formula; space group; system; theory; remark; result
Ru12Al2Ge; I4/m, No. 87; -; PBEsol; doubtful: the average over energy may be far from the value at the Fermi level itself, and can even change the other way; D(E) averaged from about 0.4 eV below to about 0.4 eV above EF 1.129 states/eV per atom
paramontroseite VO2; Pnma; -1% uniaxial strain along [001]; r2SCAN; -; "D(E) averaged from about 0.4 eV below to about 0.4 eV above EF 0.414 states/eV per atom; spin polarisation in the vicinity of the Fermi level 99.93 %; maximum spin magnetic moment on a single atom 0.848 μB; strain energy 0.292 meV per atom; uniaxial stress (tension positive) -0.793 GPa"